{"compound": "YMn6Sn4Ge2", "space_group": "P6/mmm", "method": "r2SCAN", "electron occupation of the 5p subshell per tin atom": 2.9, "DOS-weighted average of E − EF over occupied Sn 5p states [eV]": -3.42, "electron occupation of the 4s subshell per germanium atom": 1.5, "DOS-weighted average of E − EF over occupied Ge 4s states [eV]": -9.20, "electron occupation of the 4p subshell per germanium atom": 3.2, "DOS-weighted average of E − EF over occupied Ge 4p states [eV]": -3.40}
{"compound": "Rb2MgGeCl6", "space_group": "Fm-3m", "method": "r2SCAN+rVV10", "me* [mₑ]": 0.46}
{"compound": "Zr4GeSb7", "space_group": "Pm", "method": "r2SCAN", "C46 [GPa]": -2.9}
{"compound": "Ti3TeI4Br3", "space_group": "P3m1", "method": "HSE06", "calculated minimum vertical gap between the valence and conduction bands [eV]": 2.13, "calculated band gap with SOC [eV]": 1.92}